Relaxed structures from a DFT study of Si on P's site at the In core of the 30° Shockley partial in InP (F-43m)

They can include metastable forms and reference structures, such as a clean host or a free molecule. Learned potentials proposed many of the starting structures, and made any amorphous part.

The defect in the dipole's cell (In288P287Si, charge +1), relaxed in r2SCAN:
576
Lattice="22.3452 -20.4671 0.9988 21.172 20.4671 -0.9253 0 0 16.707" pbc="T T T"
P 13.011 9.774 -0.397
In 27.541 7.232 -0.251
P 27.512 9.783 -0.254
In 15.434 10.627 -0.274
In 29.909 10.641 -0.337
P 15.466 13.191 -0.256
In 17.967 3.837 -0.15
P 17.894 6.387 -0.224
P 25.142 6.375 -0.188
In 20.311 7.228 -0.188
P 20.284 9.783 -0.207
In 22.695 10.63 -0.202
P 22.699 13.185 -0.167
In 17.889 14.037 -0.174
In 25.104 14.037 -0.2
P 22.81 2.966 -0.099
In 25.21 3.822 -0.126
P 17.974 16.599 -0.078
P 25.132 16.592 -0.118
In 20.395 17.466 -0.059
In 15.86 0.44 0.038
In 22.95 0.414 0.04
P 13.523 -0.481 0.142
In 20.705 -2.983 0.176
In 13.55 -3.035 0.293
In 27.987 -2.997 0.25
P 30.531 -7.23 0.391
P 32.964 -3.751 0.393
In 11.177 -6.566 0.483
In 32.957 -6.342 0.478
P 11.228 -4.052 0.494
P 8.74 -7.286 0.621
In 6.349 -3.006 0.737
In 35.416 -3.032 0.801
P 6.393 -0.444 0.871
In 4.06 0.469 0.99
P 42.954 -0.44 1.102
P 35.726 -0.458 1.178
In 40.563 0.429 1.167
P 4.409 3.003 1.241
In 6.862 3.833 1.303
P 6.923 6.388 1.421
In 35.991 3.935 1.474
P 35.979 6.467 1.543
P 9.976 -0.638 1.631
In 33.555 0.667 1.578
In 9.363 7.202 1.619
P 11.894 2.918 1.72
P 33.57 3.153 1.693
In 31.146 7.286 1.715
P 31.135 9.828 1.738
In 11.799 10.659 1.669
In 14.305 3.82 1.849
P 14.248 6.375 1.77
P 28.757 6.41 1.841
P 16.655 9.784 1.825
In 26.307 10.633 1.841
In 28.791 3.862 1.885
P 21.523 6.377 1.908
In 16.669 7.226 1.855
In 23.93 7.227 1.898
P 23.903 9.781 1.884
In 19.074 10.629 1.881
P 19.095 13.188 1.914
P 26.306 13.186 1.874
In 21.509 14.041 1.932
P 19.183 2.974 1.959
P 26.417 2.972 1.973
In 21.592 3.824 1.976
P 21.574 16.6 2.023
In 23.983 17.468 1.997
P 24.188 -0.44 2.131
P 31.388 -0.435 2.095
In 12.245 0.409 2.145
In 19.348 0.426 2.14
In 26.584 0.42 2.106
In 21.95 -16.614 2.243
P 16.949 -0.429 2.188
P 19.537 -17.478 2.287
P 22.011 -14.057 2.331
In 24.43 -13.206 2.339
In 22.001 -6.39 2.342
P 21.927 -3.835 2.271
In 17.103 -2.981 2.3
In 24.338 -2.994 2.285
In 17.221 -13.175 2.386
P 17.207 -10.627 2.422
P 24.452 -10.646 2.372
In 19.619 -9.786 2.373
In 26.875 -9.802 2.418
P 19.588 -7.233 2.358
P 26.867 -7.239 2.39
In 14.754 -6.402 2.446
P 14.709 -3.847 2.408
P 29.25 -3.826 2.371
In 31.688 -3 2.434
In 29.294 -6.396 2.462
In 9.964 -3.102 2.476
P 31.728 -10.689 2.564
In 12.376 -9.813 2.563
P 12.358 -7.267 2.608
P 34.163 -7.231 2.606
In 7.533 -6.435 2.716
In 36.597 -6.418 2.823
P 7.562 -3.885 2.774
In 7.825 0.43 2.801
P 36.651 -3.844 2.909
In 39.096 -3.016 3.003
P 2.974 -0.439 3.098
P 39.298 -0.449 3.223
In 0.589 0.437 3.156
In 36.938 0.475 3.296
P 8.137 2.928 3.376
P 37.107 3.018 3.556
In 10.595 3.723 3.746
P 10.586 6.306 3.731
In 34.781 7.274 3.657
In 32.325 3.943 3.802
P 32.362 6.471 3.796
In 13.004 7.206 3.839
P 13.008 9.779 3.778
In 29.923 10.662 3.832
In 27.54 7.254 3.928
P 27.521 9.804 3.923
In 15.432 10.632 3.903
P 15.457 13.199 3.925
P 15.53 2.964 3.973
P 29.987 3.006 3.985
In 17.954 3.816 4.033
P 17.889 6.372 3.955
P 25.145 6.385 3.987
In 20.306 7.221 3.992
P 20.288 9.779 3.97
In 22.7 10.632 3.976
P 22.718 13.191 4.009
In 17.883 14.037 4.001
In 25.125 14.052 3.977
P 22.809 2.971 4.073
In 25.204 3.832 4.05
P 17.945 16.6 4.093
P 25.197 16.613 4.055
In 20.369 17.46 4.115
P 27.783 -0.451 4.22
P 20.581 -0.438 4.215
In 15.664 0.421 4.24
In 22.972 0.42 4.201
In 30.142 0.468 4.158
P 23.134 -17.474 4.33
In 25.557 -16.611 4.337
In 18.355 -16.605 4.385
P 25.63 -14.055 4.432
In 20.809 -13.198 4.425
P 23.214 -7.238 4.438
In 18.379 -6.394 4.449
P 18.315 -3.842 4.383
P 25.572 -3.84 4.388
In 20.715 -2.99 4.352
In 27.995 -3.007 4.436
P 13.223 -0.437 4.37
P 18.395 -14.049 4.467
In 28.057 -13.211 4.501
P 20.818 -10.641 4.46
P 28.091 -10.649 4.52
In 16.003 -9.796 4.522
In 23.236 -9.795 4.457
P 15.975 -7.248 4.517
In 25.636 -6.401 4.468
In 13.477 -2.987 4.475
P 13.601 -10.656 4.618
In 30.521 -9.808 4.635
P 30.527 -7.233 4.577
P 32.973 -3.769 4.58
In 11.114 -6.356 4.669
In 32.954 -6.363 4.675
P 11.059 -3.767 4.687
P 8.734 -7.255 4.795
In 6.439 -2.999 4.904
In 35.421 -3.016 5.004
P 6.739 -0.441 4.995
In 4.295 0.428 5.132
P 42.862 -0.443 5.274
In 40.476 0.433 5.342
P 35.695 -0.443 5.369
P 4.448 2.981 5.408
In 6.887 3.816 5.461
P 6.935 6.377 5.585
In 35.982 3.925 5.68
P 35.975 6.46 5.741
In 9.367 7.202 5.789
In 11.8 10.66 5.849
In 33.53 0.67 5.887
P 11.844 2.883 5.926
P 33.557 3.157 5.893
P 14.235 6.35 5.946
In 31.138 7.292 5.895
P 31.131 9.833 5.906
In 14.277 3.788 6.035
P 28.75 6.411 6.01
In 16.658 7.214 6.03
P 16.652 9.775 5.996
In 26.305 10.627 6.021
P 19.19 2.973 6.134
P 26.402 2.969 6.144
In 28.774 3.865 6.074
P 21.525 6.375 6.086
In 23.932 7.224 6.078
P 23.902 9.778 6.063
In 19.071 10.625 6.054
P 19.097 13.184 6.083
P 26.299 13.179 6.058
In 21.511 14.042 6.101
In 23.99 17.477 6.149
In 21.599 3.822 6.155
P 21.582 16.601 6.178
P 16.971 -0.439 6.286
P 24.154 -0.447 6.307
P 31.356 -0.448 6.279
In 19.364 0.424 6.277
In 26.54 0.416 6.284
In 21.931 -16.612 6.422
P 19.515 -17.48 6.466
P 22.001 -14.056 6.508
In 24.419 -13.199 6.518
P 24.446 -10.643 6.549
P 19.582 -7.236 6.543
In 21.996 -6.395 6.523
P 14.709 -3.858 6.535
P 21.922 -3.84 6.452
In 17.101 -2.989 6.458
In 24.334 -2.999 6.46
In 17.216 -13.179 6.572
P 17.203 -10.63 6.608
In 19.615 -9.789 6.555
In 26.871 -9.803 6.601
P 26.863 -7.242 6.57
In 14.759 -6.41 6.604
P 29.243 -3.831 6.554
In 31.68 -3.01 6.628
In 12.107 0.401 6.566
P 31.73 -10.691 6.742
In 12.375 -9.82 6.699
P 12.36 -7.275 6.696
In 29.29 -6.401 6.655
P 34.162 -7.232 6.794
In 7.528 -6.45 6.905
In 9.929 -3.101 6.917
In 36.592 -6.403 7.009
P 7.531 -3.905 6.996
P 36.638 -3.832 7.109
In 39.086 -3.011 7.188
P 2.997 -0.427 7.18
In 7.684 0.446 7.228
In 0.6 0.436 7.262
P 39.27 -0.447 7.417
In 36.893 0.453 7.554
P 8.093 2.962 7.578
P 9.934 -0.63 7.742
P 37.096 3.005 7.752
In 34.764 7.3 7.847
In 10.564 3.74 7.942
P 10.577 6.316 7.909
P 13.013 9.769 7.948
In 32.322 3.95 8.017
P 32.349 6.485 7.97
In 13.001 7.202 8.012
In 29.909 10.639 8.01
P 15.558 2.971 8.147
P 17.896 6.386 8.131
In 27.54 7.231 8.115
P 20.284 9.782 8.148
P 27.512 9.782 8.102
In 15.433 10.631 8.074
P 15.466 13.195 8.094
P 29.975 3.014 8.15
In 17.969 3.835 8.205
In 25.208 3.819 8.239
P 25.142 6.373 8.167
In 20.312 7.227 8.169
In 22.696 10.629 8.154
P 22.7 13.185 8.187
In 17.89 14.038 8.172
In 25.104 14.037 8.155
P 25.133 16.591 8.234
In 30.092 0.473 8.326
P 22.809 2.964 8.256
P 17.98 16.598 8.25
In 20.398 17.467 8.28
P 27.736 -0.454 8.373
P 20.542 -0.433 8.4
In 15.863 0.44 8.394
In 22.947 0.411 8.39
P 23.139 -17.477 8.492
In 25.564 -16.615 8.494
In 20.703 -2.986 8.529
P 13.525 -0.482 8.496
In 18.335 -16.612 8.57
P 18.392 -14.056 8.648
P 25.633 -14.06 8.597
In 20.804 -13.204 8.606
P 20.817 -10.648 8.638
In 23.233 -9.801 8.637
P 23.211 -7.245 8.615
In 18.366 -6.388 8.629
In 25.631 -6.405 8.648
P 18.296 -3.832 8.561
P 25.559 -3.848 8.559
In 13.55 -3.035 8.648
In 27.977 -3.004 8.619
In 28.063 -13.225 8.669
P 28.093 -10.661 8.695
In 15.989 -9.787 8.703
P 15.957 -7.234 8.699
P 32.967 -3.759 8.748
P 13.575 -10.617 8.798
In 30.521 -9.81 8.815
P 30.53 -7.237 8.76
In 11.177 -6.566 8.837
P 11.228 -4.052 8.848
In 32.955 -6.344 8.867
P 8.74 -7.288 8.971
In 6.349 -3.007 9.09
In 35.412 -2.951 9.211
P 6.393 -0.445 9.222
In 4.059 0.467 9.338
P 42.94 -0.438 9.431
In 40.543 0.425 9.492
P 35.587 -0.394 9.583
P 4.409 3 9.594
In 6.862 3.829 9.657
P 6.922 6.383 9.775
In 35.922 3.899 9.866
P 35.971 6.445 9.907
P 9.976 -0.639 9.986
In 9.361 7.198 9.973
In 11.802 10.651 10.017
P 11.894 2.918 10.073
P 33.522 3.12 10.056
P 14.246 6.376 10.122
In 31.137 7.301 10.075
P 31.131 9.841 10.088
In 14.305 3.821 10.202
P 28.759 6.394 10.194
In 16.668 7.228 10.207
P 16.652 9.786 10.174
P 23.904 9.78 10.24
In 19.071 10.632 10.233
In 26.308 10.631 10.198
P 26.305 13.185 10.229
P 19.186 2.974 10.315
P 26.422 2.965 10.33
In 21.597 3.821 10.336
In 28.81 3.838 10.278
P 21.525 6.376 10.264
In 23.934 7.224 10.257
P 19.091 13.191 10.265
In 21.505 14.044 10.283
In 23.98 17.468 10.347
P 31.242 -0.455 10.37
P 21.57 16.603 10.369
P 16.954 -0.428 10.543
P 24.169 -0.448 10.484
In 12.246 0.408 10.498
In 19.355 0.426 10.497
In 26.562 0.41 10.469
P 19.527 -17.484 10.635
In 21.938 -16.619 10.592
P 21.924 -3.84 10.622
In 24.337 -3.001 10.637
P 22.005 -14.063 10.683
In 17.205 -13.185 10.747
In 24.424 -13.212 10.692
P 24.444 -10.655 10.725
In 19.613 -9.791 10.728
P 26.856 -7.253 10.744
P 19.583 -7.238 10.712
In 21.996 -6.395 10.697
P 29.227 -3.841 10.711
In 17.105 -2.98 10.655
In 33.486 0.647 10.698
P 17.203 -10.635 10.777
In 26.867 -9.811 10.775
In 14.755 -6.4 10.801
In 29.282 -6.4 10.833
P 14.711 -3.846 10.763
In 9.963 -3.103 10.83
In 31.662 -2.963 10.806
P 31.729 -10.698 10.921
In 12.375 -9.81 10.921
P 12.358 -7.264 10.962
P 34.168 -7.258 10.964
In 7.534 -6.438 11.068
P 7.561 -3.887 11.128
In 36.587 -6.399 11.171
In 7.822 0.428 11.155
P 36.689 -3.839 11.26
In 39.118 -3.019 11.343
P 2.97 -0.439 11.443
In 0.581 0.434 11.492
P 39.362 -0.462 11.564
In 36.976 0.383 11.655
P 8.136 2.925 11.73
P 37.103 2.966 11.904
In 34.775 7.28 12.013
In 10.594 3.721 12.1
P 10.585 6.303 12.085
P 13.007 9.774 12.132
In 32.376 3.987 12.174
P 32.349 6.514 12.155
In 13.002 7.206 12.192
In 29.923 10.664 12.19
P 15.529 2.967 12.328
P 30.037 2.97 12.34
P 17.888 6.375 12.308
P 25.152 6.379 12.343
In 20.305 7.224 12.345
In 27.55 7.243 12.285
P 20.285 9.782 12.323
P 27.524 9.797 12.277
In 15.427 10.633 12.253
In 22.697 10.635 12.33
P 15.455 13.196 12.269
In 25.122 14.054 12.33
P 22.818 2.968 12.432
In 17.954 3.818 12.386
In 25.217 3.823 12.412
P 22.713 13.195 12.363
In 17.877 14.038 12.355
P 17.954 16.597 12.446
P 25.19 16.615 12.41
In 30.133 0.389 12.52
In 20.371 17.459 12.468
P 27.745 -0.459 12.582
P 20.589 -0.438 12.575
In 15.665 0.424 12.593
In 22.982 0.417 12.568
P 23.13 -17.477 12.677
In 18.323 -16.62 12.733
In 25.552 -16.616 12.687
P 18.32 -3.84 12.737
P 25.562 -3.85 12.74
In 20.721 -2.99 12.707
P 13.225 -0.436 12.724
P 18.394 -14.06 12.818
P 25.626 -14.062 12.784
In 20.804 -13.205 12.778
P 20.815 -10.647 12.814
In 23.231 -9.8 12.81
P 23.208 -7.244 12.792
In 18.381 -6.392 12.804
In 25.63 -6.407 12.821
In 13.478 -2.985 12.829
In 27.987 -3.012 12.783
In 28.052 -13.218 12.854
P 28.085 -10.661 12.872
In 16.006 -9.793 12.877
P 30.537 -7.25 12.925
P 15.978 -7.244 12.871
Si 32.998 -3.722 12.902
P 13.605 -10.649 12.973
In 30.512 -9.809 12.987
In 11.114 -6.354 13.023
In 32.956 -6.292 13.014
P 11.059 -3.765 13.041
P 8.734 -7.254 13.15
In 6.434 -3.001 13.258
P 6.732 -0.441 13.348
In 35.431 -2.981 13.358
In 4.285 0.426 13.485
In 33.602 0.631 13.513
P 42.892 -0.448 13.627
In 40.511 0.428 13.687
P 35.868 -0.463 13.796
P 4.444 2.98 13.76
In 6.884 3.814 13.815
P 6.933 6.374 13.938
In 35.961 3.908 14.006
P 35.986 6.452 14.084
In 9.365 7.201 14.143
P 33.58 3.097 14.224
In 11.8 10.66 14.205
P 11.842 2.883 14.28
P 14.232 6.353 14.303
In 31.137 7.304 14.256
P 16.648 9.777 14.35
P 31.131 9.843 14.269
In 14.275 3.791 14.39
In 28.815 3.838 14.402
P 21.526 6.376 14.438
P 28.759 6.396 14.367
In 16.656 7.216 14.383
In 23.934 7.224 14.428
P 23.901 9.778 14.414
In 19.067 10.627 14.408
In 26.306 10.627 14.372
P 19.092 13.187 14.439
P 26.298 13.179 14.41
P 19.191 2.975 14.487
P 26.426 2.968 14.506
In 21.6 3.822 14.507
In 21.506 14.043 14.456
P 21.575 16.603 14.54
In 23.984 17.478 14.507
P 16.972 -0.437 14.64
P 31.479 -0.366 14.616
In 19.366 0.426 14.633
P 24.172 -0.444 14.68
In 26.565 0.413 14.658
P 19.52 -17.48 14.808
In 21.931 -16.613 14.77
P 21.928 -3.837 14.809
In 17.104 -2.988 14.811
In 24.342 -2.998 14.814
P 22.004 -14.057 14.86
In 17.218 -13.179 14.918
In 24.42 -13.199 14.869
P 24.448 -10.642 14.901
In 19.618 -9.787 14.908
P 19.585 -7.233 14.897
P 26.869 -7.238 14.919
In 21.999 -6.392 14.877
P 14.711 -3.855 14.888
P 29.238 -3.814 14.91
In 31.674 -2.932 14.908
In 12.105 0.402 14.919
P 17.208 -10.629 14.961
In 26.872 -9.798 14.95
P 12.361 -7.27 15.05
In 14.761 -6.407 14.957
In 29.298 -6.38 14.979
P 31.73 -10.695 15.092
In 12.376 -9.815 15.05
P 34.164 -7.246 15.132
In 7.527 -6.451 15.26
P 7.529 -3.905 15.35
In 9.928 -3.101 15.27
In 36.588 -6.417 15.356
P 36.682 -3.854 15.443
In 39.106 -3.012 15.549
P 2.998 -0.427 15.541
In 0.601 0.436 15.626
In 7.68 0.445 15.581
P 39.364 -0.456 15.791
In 37.009 0.474 15.847
P 8.091 2.962 15.932
P 9.932 -0.629 16.094
P 37.127 3.019 16.084
In 34.772 7.305 16.174
In 10.562 3.741 16.297
In 32.36 3.939 16.284
P 10.577 6.317 16.264
P 32.364 6.477 16.324
In 13 7.205 16.371
P 15.557 2.972 16.5
P 30.009 3.022 16.518
In 30.185 0.476 16.629
P 27.814 -0.438 16.75
P 23.139 -17.475 16.846
In 25.564 -16.614 16.848
P 20.544 -0.431 16.757
In 18.36 -16.603 16.916
P 18.298 -3.83 16.915
P 25.568 -3.837 16.924
P 25.634 -14.058 16.95
P 18.404 -14.048 16.996
In 20.814 -13.196 16.957
In 28.064 -13.222 17.02
P 28.094 -10.657 17.046
P 20.824 -10.641 16.991
In 23.239 -9.794 16.989
P 23.22 -7.237 16.969
In 18.369 -6.385 16.982
In 25.64 -6.396 16.994
P 13.579 -10.614 17.148
In 15.992 -9.784 17.052
P 15.959 -7.231 17.052
In 30.522 -9.805 17.158
